At the MACE-MPA-0 (machine-learned potential) level, MnNi7 (Fm-3m) shows a formation energy of -0.05 eV/atom.
According to HSE06+D3(BJ), Se$_{2}$S (C2, no. 5) (-1.2% (010) biaxial strain) has a calculated band gap of 2.10 eV.
At the GGA-PBEsol level, Au$_{2}$AsPS$_{8}$ (C2, no. 5) (remark: doubtful) shows a static dielectric constant of 12.1.
At the HSE06+BSE level, Lu$_{4}$SiGe$_{3}$O$_{14}$ (R$\bar{3}$m, no. 166) shows a refractive index at 589 nm with excitons of 1.994.
According to GGA-PBEsol, iron monosulfide (P6$_{3}$/mmc, no. 194) has a density of states within about 0.2 eV of the Fermi level of 1.047 states/eV per atom.
At the GGA-PBEsol level, SrZrSe2 (P63/mmc) shows a volume of 23.7 Å³/atom.
According to HSE06, RuRh3 (I4/mmm) (remark: without LO-TO splitting) has a highest zone-center phonon frequency of 225 cm-1.
At the LDA level, ScSnTe (scandium tin telluride) (P4/nmm, no. 129) (under 4 GPa) shows a density of states within about 0.2 eV of the Fermi level of 0.473 states/eV per atom.
According to LDA, intermetallic TiZrBi (I4/mmm, no. 139) has a calculated band gap of 0.00 eV.
At the PET-OMat-S (machine-learned potential) level, zircon-type ScVO4 (I41/amd) shows a mean lattice thermal conductivity at 300 K of 2.869 W/(m K), a lattice thermal conductivity across the c axis at 300 K of 2.848 W/(m K), a lattice thermal conductivity along the c axis at 300 K of 2.912 W/(m K) and a mean lattice thermal conductivity at 300 K with a single isotope of each element of 2.872 W/(m K).
At the HSE06 level, cubic perovskite barium metasilicate (remark: doubtful) shows a lowest optical phonon at the zone centre (negative if imaginary) of -68.23 cm⁻¹.
According to HSE06, Cd$_{2}$Hg$_{2}$Se$_{2}$TeS (P1, no. 1) has a calculated smallest direct gap of 0.720 eV and a hole mass (harmonic mean over directions) of 0.166 m_e.